DFT results

the aqueous equilibrium [VO2(H2O)4]⁺ + C4H6O6 ⇌ [VO2(C4H6O6)(H2O)3]⁺ + H2O (ligand, in any protonation state: L-tartrate) was studied in PBE0-D3(BJ)/SMD//B3LYP-D4 with no outer waters (remark: not checked against measurements, and ωB97M-V/SMD's mean absolute error on binding constants is 8.1 log units), where its log10 equilibrium constant (25 °C) equals -3.6.

Within r²SCAN, the V_Si defect in dipalladium silicide in #189 (remark: not checked against measurements; the vibrations may not be converged with the k-points; the crystal distorts easily, so it may depend on the cell; may be far off, as the crystal is nearly unstable) is found to have a Vineyard prefactor of the jump rate, c-axis hop of 4.5 THz.

The etch step (*O)2SiF2 + HF(g) + HF(g) → (*O)SiF3 + *OH + HF(g) (HF breaking the Si-O back bond, with a second HF as the proton's relay; once the site has reacted with 1 HF) on amorphous SiO2 with 4.1 OH per nm² (at a site where one Si atom starts bonded to F at 1.57, F at 1.58, O at 1.59, O at 1.61 Å, 1.45 nm² cell) was studied in RPBE//r2SCAN+rVV10 (remark: r2SCAN+rVV10 missed its lab check on barriers; one patch of a glass that a learned potential made; one site of one small amorphous model; the surface is metastable, as it has a lower form), where its E_a from the adsorbed state equals 1.48 eV, its relative energy of the transition state, with the separated reactants as zero equals 0.80 eV and its reverse activation barrier relative to the adsorbed products equals 1.52 eV.

free-electron capture by gas-phase Ge2H6 with loss of neutral GeH3 to form GeH3⁻ was studied in B2GP-PLYP-D3(BJ)//ωB97X-D3(BJ) (remark: not checked against measurements), where its 0 K thermochemical threshold energy equals 1.49 eV.

Within LAK on r2SCAN geometries, a Zn atom (bonded to 4 O; 3.23 Å from the defect) at an O vacancy holding one H (charge -1; as H on metal; the missing O was bonded to 1 Ga and 2 Zn; nearest metals Ga at 1.9 Å, Zn at 2.0 Å, Zn at 2.5 Å, Zn at 3.5 Å and Zn at 3.6 Å) in amorphous In-Ga-Zn oxide (In:Ga:Zn = 1:1:4) (remark: such values missed their lab check; a learned potential made the glass; metals trap two of the electrons, and in HSE06 such forms are almost never as stable as charge +1; includes a lasting rearrangement of the glass) is found to have a ⁶⁷Zn quadrupole coupling constant (C_Q) of 13.9 MHz.

An In atom (neighbours O at 2.01, 2.06, 2.07 and 2.13 Å; nearest metal In at 3.18 Å; 3.41 Å from the defect) at an O vacancy (charge +1; the missing O was bonded to 1 In, 1 Ga and 1 Zn; nearest metals In at 2.3 Å, Zn at 2.3 Å, Ga at 2.6 Å, Zn at 3.2 Å and Zn at 3.4 Å) in amorphous InGaZnO4 of low density (5.53 g/cm³) was studied in r²SCAN (remark: not checked against measurements; a learned potential made the glass; it may ionize in a larger cell; this method's Ga and In couplings were 30 to 70% too small in two measured radicals; the isotropic part lacks core polarization), where its isotropic hyperfine interaction with the indium-115 nucleus equals 139 MHz, its smallest-magnitude eigenvalue of the In-115 hyperfine matrix equals 137 MHz, its second-strongest principal hyperfine coupling to the indium-115 nucleus equals 138 MHz and its principal ¹¹⁵In hyperfine coupling constant of greatest magnitude equals 142 MHz.

amorphous As2Se3 with one added Cu atom (charge +1, mean over cells) was studied in r²SCAN (remark: this method missed its lab check; a learned potential made the glass; the guest binds to a flaw of the glass in some cells), where its migration barrier over 10 Å from the lowest-energy site equals 0.79 eV.

An N atom (bonded to N, and to Ir of the surface) of intact adsorbed N2O on Ir(111)-(2×2) with 0.25 ML of O in fcc sites (coverage 0.98 per nm²) was studied in PBEsol ΔSCF on r2SCAN+rVV10 geometries (remark: at best metastable, as a reacted form is lower), where its N 1s binding energy (referenced to the Fermi level, calibrated to one measured line) equals 400.65 eV.